formula  symmetry  system  theory  result
Ca$_{2}$N$_{2}$H  C2/c  constrained to the Ba$_{2}$N$_{2}$H lattice  r²SCAN+D4  computed band gap E$_{g}$ 0.00 eV
Cs$_{3}$TeO$_{3}$F$_{3}$  R3  -  SevenNet-l3i5 (machine-learned potential)  volume per atom 22.5 A^3/atom
NbTaLa$_{2}$Se$_{8}$  C2  -  PBEsol  formation energy -1.16 eV/atom
Sn$_{7}$InNi$_{4}$  Amm2  -  r2SCAN  crystallographic density D$_{x}$ 8.772 g/cc; mean distance to the closest neighbouring atom 2.739 angstrom; lattice parameter a 5.500 angstrom; unit-cell edge length b 9.046 angstrom; lattice constant c 8.984 angstrom; average bond length from In to its 15 closest atoms 3.174 angstrom